We ran r²SCAN on Tl<sub>2</sub>Cu<sub>2</sub>CrSe<sub>4</sub> [#12] and found that its principal EFG component V<sub>zz</sub> at the Tl site is -3.99 ×10²¹ V/m², its Tl quadrupolar asymmetry parameter η<sub>Q</sub> is 0.72, its principal EFG component V<sub>zz</sub> at the Cu site is -2.91 ×10²¹ V/m², its Cu quadrupolar asymmetry parameter η<sub>Q</sub> is 0.59, its magnitude of e²qQ/h at the Cu site is 15.5 MHz and its highest-frequency Cu NQR line is 8.17 MHz.